First-principles data

- interstitial-type Ag defect near the boundary of non-crystalline Al₂O₃ on non-crystalline InGa₃Zn₂O₈, depth 1.5 Å in amorphous InGa₃Zn₂O₈ measured from interface 2, bonds to 4 O in the +3 charge state and to 3 O and 1 Zn in the +1 state: r2SCAN (remark: one site in one model; shallow levels aren't counted; includes a wider rearrangement of the stack; the defect moves or rebonds away from this site) stable charge state at the a-InGa₃Zn₂O₈ VBM 3 e, stable charge state with the Fermi level at the conduction band minimum of a-InGa₃Zn₂O₈ 1 e
- N on O's site near the interface of amorphous HfO2 on amorphous InGa3Zn2O8, 1.9 Å into the amorphous HfO2 from interface 1, at a site bonded to 3 Hf + 1 Zn: TASK (remark: one site in one model; shallow levels aren't counted; includes a wider rearrangement of the stack; a more oxidized form may be more stable) stable charge state at the a-InGa₃Zn₂O₈ VBM 5 e, stable charge state with the Fermi level at the conduction band minimum of a-InGa₃Zn₂O₈ -1 e